SnHfO3 (P21/m) / r²SCAN / avg. NN distance at the Sn site (4 neighbors) 2.242 angstrom
GeSnO4 (Cc) / r²SCAN / avg. NN distance at the Sn site (4 neighbors) 1.941 angstrom